DFT results

With PBEsol on rescaled r2SCAN geometries, we obtain for a free-standing 1.05 nm diameter [10-10] nanowire of Re (space group P63/mmc) (28 atoms per repeat, 300 K, current along the wire) (remark: not checked against measurements; functionals differ widely on its moments) a ballistic quantum conductance at ΔEF = -0.2 eV of 5.23 G₀, a ballistic quantum conductance at ΔEF = -0.1 eV of 5.89 G₀, a ballistic quantum conductance at ΔEF = +0.1 eV of 8.21 G₀ and a ballistic quantum conductance at ΔEF = +0.2 eV of 6.09 G₀.
Calculations on a freestanding 0.73-nm-diameter nanowire oriented along the [100] direction of palladium monosilicide (PdSi) (space group Pnma) (wire stoichiometry Pd8Si8, 16 atoms in the 1D unit cell, temperature 300 K, axial current flow) with PBEsol on rescaled r2SCAN geometries (remark: not checked against measurements; partly reconstructed from the ideal cut) yield a ballistic quantum conductance at ΔEF = -0.2 eV of 3.18 G₀, a ballistic quantum conductance at ΔEF = -0.1 eV of 3.10 G₀, a ballistic quantum conductance at ΔEF = +0.1 eV of 3.47 G₀ and a ballistic quantum conductance at ΔEF = +0.2 eV of 2.11 G₀.
Calculations on a free-standing 0.65 nm diameter [110] nanowire of Pt2Si (space group I4/mmm) (12 atoms per repeat, as Pt8Si4, 300 K, current along the wire) with PBEsol + non-self-consistent spin-orbit coupling on rescaled r2SCAN geometries (remark: not checked against measurements; partly reconstructed from the ideal cut; very sensitive to the Fermi level) yield a ballistic quantum conductance at ΔEF = -0.2 eV of 2.16 G₀, a ballistic quantum conductance at ΔEF = -0.1 eV of 1.46 G₀, a ballistic quantum conductance at ΔEF = +0.1 eV of 2.44 G₀ and a ballistic quantum conductance at ΔEF = +0.2 eV of 2.94 G₀.
Calculations on a freestanding 1.08-nm-diameter nanowire oriented along the [100] direction of ScAl (space group Pm-3m) (wire stoichiometry Al8Sc8, 16 atoms in the 1D unit cell, temperature 300 K, axial current flow) with RPBE on rescaled r2SCAN geometries (remark: not checked against measurements; functionals differ widely on its moments; its moments gain little, and may vanish with more k-points) yield a ballistic conductance Gb of 7.35 G₀, a ballistic electrical conductance divided by cross-section area of 0.612 ×10¹⁵ S/m², a ballistic conductance per area normalized to the bulk value of 1.61 and a σ/σ_bulk (same constant τ) of 1.53.
With r2SCAN, we obtain for a freestanding 1.25-nm-diameter nanowire oriented along the [0001] direction of Pd2Al3 (space group P-3m1) (wire stoichiometry Al24Pd16, 40 atoms in the 1D unit cell, temperature 300 K, axial current flow) (remark: not checked against measurements) a ballistic quantum conductance at ΔEF = -0.2 eV of 8.67 G₀, a ballistic quantum conductance at ΔEF = -0.1 eV of 8.29 G₀, a ballistic quantum conductance at ΔEF = +0.1 eV of 8.03 G₀ and a ballistic quantum conductance at ΔEF = +0.2 eV of 9.43 G₀.
With RPBE on rescaled r2SCAN geometries, we obtain for a freestanding 0.45-nm-diameter nanowire oriented along the [0001] direction of Al3Ir (space group P63/mmc) (wire stoichiometry Al6Ir2, 8 atoms in the 1D unit cell, temperature 300 K, axial current flow) (remark: not checked against measurements; partly reconstructed from the ideal cut; run without spin, though it may be magnetic) a ballistic conductance Gb of 2.26 G₀, a ballistic electrical conductance divided by cross-section area of 1.08 ×10¹⁵ S/m², a ballistic conductance per area normalized to the bulk value of 2.88 and a σ/σ_bulk (same constant τ) of 3.48.
With PBEsol on rescaled r2SCAN geometries, we obtain for a free-standing 0.62 nm diameter [10-10] nanowire of Ta2N (space group P-3m1) (12 atoms per repeat, as Ta8N4, 300 K, current along the wire) (remark: not checked against measurements; another spin state competes) a ballistic quantum conductance at ΔEF = -0.2 eV of 0.702 G₀, a ballistic quantum conductance at ΔEF = -0.1 eV of 2.46 G₀, a ballistic quantum conductance at ΔEF = +0.1 eV of 3.72 G₀ and a ballistic quantum conductance at ΔEF = +0.2 eV of 3.40 G₀.
Calculations on a freestanding 0.94-nm-diameter nanowire oriented along the [100] direction of osmium monosilicide (OsSi) (space group Pm-3m) (wire stoichiometry Os8Si8, 16 atoms in the 1D unit cell, temperature 300 K, axial current flow) with PBEsol + non-self-consistent spin-orbit coupling on rescaled r2SCAN geometries (remark: not checked against measurements; functionals differ widely on its moments; its moments gain little, and may vanish with more k-points) yield a ballistic quantum conductance at ΔEF = -0.2 eV of 7.79 G₀, a ballistic quantum conductance at ΔEF = -0.1 eV of 7.87 G₀, a ballistic quantum conductance at ΔEF = +0.1 eV of 6.11 G₀ and a ballistic quantum conductance at ΔEF = +0.2 eV of 7.14 G₀.
With RPBE on rescaled PBEsol geometries, we obtain for a freestanding 0.99-nm-diameter nanowire oriented along the [110] direction of nickel (Ni) (space group Fm-3m) (18 atoms/cell, 300 K, I ∥ wire axis) (remark: not checked against measurements) a ballistic conductance Gb of 14.7 G₀, a ballistic electrical conductance divided by cross-section area of 1.42 ×10¹⁵ S/m², a ballistic conductance per area normalized to the bulk value of 0.814, a σ/σ_bulk (same constant τ) of 0.833 and a majority-spin fraction of the ballistic conductance of 41 %.
With PBEsol + non-self-consistent spin-orbit coupling on rescaled r2SCAN geometries, we obtain for a freestanding 1.09-nm-diameter nanowire oriented along the [110] direction of Ru2Al3 (space group I4/mmm) (wire stoichiometry Al18Ru12, 30 atoms in the 1D unit cell, temperature 300 K, axial current flow) (remark: not checked against measurements; functionals differ widely on its moments; its moments gain little, and may vanish with more k-points) a ballistic conductance Gb of 4.96 G₀, a ballistic electrical conductance divided by cross-section area of 0.414 ×10¹⁵ S/m², a ballistic conductance per area normalized to the bulk value of 0.811 and a σ/σ_bulk (same constant τ) of 0.359.
With PBEsol on rescaled r2SCAN geometries, we obtain for a freestanding 0.57-nm-diameter nanowire oriented along the [110] direction of OsAl (space group Pm-3m) (wire stoichiometry Al4Os4, 8 atoms in the 1D unit cell, temperature 300 K, axial current flow) (remark: not checked against measurements; partly reconstructed from the ideal cut; very sensitive to the Fermi level) a ballistic conductance Gb of 1.09 G₀, a ballistic electrical conductance divided by cross-section area of 0.332 ×10¹⁵ S/m², a ballistic conductance per area normalized to the bulk value of 0.242 and a σ/σ_bulk (same constant τ) of 0.103.
Calculations on a freestanding 1.58-nm-diameter nanowire oriented along the [110] direction of niobium phosphide (NbP) (space group I41md) (wire stoichiometry Nb29P29, 58 atoms in the 1D unit cell, temperature 300 K, axial current flow) with r2SCAN (remark: not checked against measurements; partly reconstructed from the ideal cut; magnetic here, unlike the bulk, perhaps spuriously; functionals differ widely on its moments) yield a ballistic conductance Gb of 4.02 G₀, a ballistic electrical conductance divided by cross-section area of 0.158 ×10¹⁵ S/m², a ballistic conductance per area normalized to the bulk value of 2.39, a σ/σ_bulk (same constant τ) of 0.829 and a majority-spin fraction of the ballistic conductance of 54 %.
Calculations on a freestanding 0.87-nm-diameter nanowire oriented along the [100] direction of Ru2Si (space group Pnma) (wire stoichiometry Ru16Si8, 24 atoms in the 1D unit cell, temperature 300 K, axial current flow) with PBEsol + non-self-consistent spin-orbit coupling on rescaled r2SCAN geometries (remark: not checked against measurements; partly reconstructed from the ideal cut) yield a ballistic quantum conductance at ΔEF = -0.2 eV of 3.04 G₀, a ballistic quantum conductance at ΔEF = -0.1 eV of 2.61 G₀, a ballistic quantum conductance at ΔEF = +0.1 eV of 3.17 G₀ and a ballistic quantum conductance at ΔEF = +0.2 eV of 3.60 G₀.
With r2SCAN, we obtain for a freestanding 0.46-nm-diameter nanowire oriented along the [2-1-10] direction of Ni2Al3 (space group P-3m1) (wire stoichiometry Al3Ni2, 5 atoms in the 1D unit cell, temperature 300 K, axial current flow) (remark: not checked against measurements) a ballistic conductance Gb of 3.00 G₀, a ballistic electrical conductance divided by cross-section area of 1.38 ×10¹⁵ S/m², a ballistic conductance per area normalized to the bulk value of 2.42 and a σ/σ_bulk (same constant τ) of 2.74.
With RPBE on rescaled r2SCAN geometries, we obtain for a free-standing 1.16 nm diameter [110] nanowire of AuAl2 (space group Fm-3m) (25 atoms per repeat, as Al16Au9, 300 K, current along the wire) (remark: not checked against measurements) a ballistic conductance Gb of 8.70 G₀, a ballistic electrical conductance divided by cross-section area of 0.616 ×10¹⁵ S/m², a ballistic conductance per area normalized to the bulk value of 0.882 and a σ/σ_bulk (same constant τ) of 0.596.
With RPBE on rescaled r2SCAN geometries, we obtain for a free-standing 0.63 nm diameter [100] nanowire of Ta2Si (space group I4/mcm) (12 atoms per repeat, as Ta8Si4, 300 K, current along the wire) (remark: not checked against measurements; very sensitive to the Fermi level) a ballistic quantum conductance at ΔEF = -0.2 eV of 1.75 G₀, a ballistic quantum conductance at ΔEF = -0.1 eV of 2.13 G₀, a ballistic quantum conductance at ΔEF = +0.1 eV of 1.42 G₀ and a ballistic quantum conductance at ΔEF = +0.2 eV of 1.77 G₀.
With r2SCAN, we obtain for a free-standing 2.04 nm diameter [100] nanowire of WSi2 (space group I4/mmm) (78 atoms per repeat, as W26Si52, 300 K, current along the wire) (remark: not checked against measurements; magnetic here, unlike the bulk, perhaps spuriously; functionals differ widely on its moments; its moments gain little, and may vanish with more k-points) a ballistic conductance Gb of 14.1 G₀, a ballistic electrical conductance divided by cross-section area of 0.334 ×10¹⁵ S/m², a ballistic conductance per area normalized to the bulk value of 2.60, a σ/σ_bulk (same constant τ) of 1.02 and a majority-spin fraction of the ballistic conductance of 44 %.
With RPBE on rescaled r2SCAN geometries, we obtain for a freestanding 2.05-nm-diameter nanowire oriented along the [100] direction of niobium (Nb) (space group Im-3m) (60 atoms/cell, 300 K, I ∥ wire axis) (remark: not checked against measurements; the k-mesh may miscount a channel) a ballistic conductance Gb of 50.3 G₀, a ballistic electrical conductance divided by cross-section area of 1.16 ×10¹⁵ S/m², a ballistic conductance per area normalized to the bulk value of 0.615 and a σ/σ_bulk (same constant τ) of 0.461.
With r2SCAN, we obtain for a freestanding 1.18-nm-diameter nanowire oriented along the [2-1-10] direction of Pt2Al3 (space group P-3m1) (wire stoichiometry Al17Pt12, 29 atoms in the 1D unit cell, temperature 300 K, axial current flow) (remark: not checked against measurements; partly reconstructed from the ideal cut) a ballistic conductance Gb of 5.43 G₀, a ballistic electrical conductance divided by cross-section area of 0.383 ×10¹⁵ S/m², a ballistic conductance per area normalized to the bulk value of 0.792 and a σ/σ_bulk (same constant τ) of 0.382.
Calculations on a free-standing 0.46 nm diameter [110] nanowire of PtAl2 (space group Fm-3m) (4 atoms per repeat, as Al3Pt, 300 K, current along the wire) with PBEsol + non-self-consistent spin-orbit coupling on rescaled r2SCAN geometries (remark: not checked against measurements) yield a ballistic conductance Gb of 3.84 G₀, a ballistic electrical conductance divided by cross-section area of 1.81 ×10¹⁵ S/m², a ballistic conductance per area normalized to the bulk value of 2.12 and a σ/σ_bulk (same constant τ) of 1.56.
Calculations on a freestanding 0.79-nm-diameter nanowire oriented along the [0001] direction of titanium (Ti) (space group P63/mmc) (13 atoms/cell, 300 K, I ∥ wire axis) with PBEsol on rescaled r2SCAN geometries (remark: not checked against measurements; partly reconstructed from the ideal cut; a lower magnetic state may have been missed) yield a ballistic quantum conductance at ΔEF = -0.2 eV of 4.89 G₀, a ballistic quantum conductance at ΔEF = -0.1 eV of 4.13 G₀, a ballistic quantum conductance at ΔEF = +0.1 eV of 3.33 G₀ and a ballistic quantum conductance at ΔEF = +0.2 eV of 3.56 G₀.
With RPBE on rescaled PBEsol geometries, we obtain for a free-standing 1 nm diameter [100] nanowire of Co (space group Fm-3m) (26 atoms per repeat, 300 K, current along the wire) (remark: not checked against measurements; a lower magnetic state may have been missed) a ballistic conductance Gb of 11.7 G₀, a ballistic electrical conductance divided by cross-section area of 1.10 ×10¹⁵ S/m², a ballistic conductance per area normalized to the bulk value of 0.670, a σ/σ_bulk (same constant τ) of 0.692 and a majority-spin fraction of the ballistic conductance of 45 %.
Calculations on a freestanding 1.05-nm-diameter nanowire oriented along the [010] direction of iridium monosilicide (IrSi) (space group Pnma) (wire stoichiometry Ir10Si10, 20 atoms in the 1D unit cell, temperature 300 K, axial current flow) with PBEsol + non-self-consistent spin-orbit coupling on rescaled r2SCAN geometries (remark: not checked against measurements; functionals differ widely on its moments; its moments gain little, and may vanish with more k-points) yield a ballistic conductance Gb of 4.86 G₀, a ballistic electrical conductance divided by cross-section area of 0.435 ×10¹⁵ S/m², a ballistic conductance per area normalized to the bulk value of 0.640 and a σ/σ_bulk (same constant τ) of 0.271.
Calculations on a freestanding 1.57-nm-diameter nanowire oriented along the [100] direction of titanium disilicide (TiSi2) (space group Fddd) (a < b < c setting, 66 atoms per wire unit cell, composition Ti22Si44, T = 300 K, transport along the wire axis) with r2SCAN (remark: not checked against measurements; partly reconstructed from the ideal cut) yield a ballistic quantum conductance at ΔEF = -0.2 eV of 11.9 G₀, a ballistic quantum conductance at ΔEF = -0.1 eV of 11.1 G₀, a ballistic quantum conductance at ΔEF = +0.1 eV of 9.71 G₀ and a ballistic quantum conductance at ΔEF = +0.2 eV of 7.78 G₀.